First-principles data

r²SCAN predicts that BaZnF4 [I41/a] has a r2SCAN electronic dielectric constant of 2.25.
r²SCAN gives trigonal PbAs2O6 [P-31m, no. 162] a r2SCAN electronic dielectric constant of 4.12.
r²SCAN predicts that LiNbO3-type ZnTiO3 [R3c] has a r2SCAN electronic dielectric constant of 5.52.
r²SCAN predicts that NaLiGa2Te4 [C2] has a r2SCAN electronic dielectric constant of 6.33.
r²SCAN gives Zn2PCl [Pna21] a r2SCAN electronic dielectric constant of 5.44.
r²SCAN gives alpha-zirconium nitride iodide [Pmmn, no. 59] a r2SCAN electronic dielectric constant of 5.84.
r²SCAN gives Ba2HfZrO6 [P4/mmm] a r2SCAN electronic dielectric constant of 4.41.
r²SCAN gives tetragonal CaHg2F4 [I4/mmm, no. 139] a r2SCAN electronic dielectric constant of 3.36.